r²SCAN gives PbSn2ZnTe4 [Pmm2] an enthalpy of formation of -0.28 eV/atom.

SevenNet-l3i5 (machine-learned potential) gives Pb5S3SeTe [R3m] an enthalpy of formation of -0.51 eV/atom.

GGA-PBEsol gives Ti₂Pd₂Co₂ZnAl [P-4m2, tetragonal] an enthalpy of formation of -0.55 eV/atom.

vdW-DF-cx predicts that Cs3RhClF5 [Cm] has an enthalpy of formation of -2.45 eV/atom.

revTPSS gives HgCu₄S₅ [I-4, tetragonal] (remark: doubtful: it includes the strain energy of another functional's geometry) an enthalpy of formation of -0.03 eV/atom.

MS-B86bl gives Nb3CrAl2B2 [P3m1] an enthalpy of formation of -0.30 eV/atom.

GGA-PBEsol gives Ti2Co [I4/mcm] an enthalpy of formation of -0.29 eV/atom.

GGA-PBEsol predicts that K2HgSiSSe3 [Cm] has an enthalpy of formation of -0.74 eV/atom.